| Formula | Space group | Method | Result |
|---|---|---|---|
| MoScGe | Pnma, No. 62 | DFT (r2SCAN) | average Bader charge of Sc 1.50 e; average Bader charge of Mo -0.13 e; average Bader charge of Ge -1.37 e |
| SnBa2S3F2 | Pnma, No. 62 | DFT (r2SCAN) | average Bader charge of Ba 1.63 e; average Bader charge of Sn 1.59 e; average Bader charge of S -1.05 e; average Bader charge of F -0.86 e |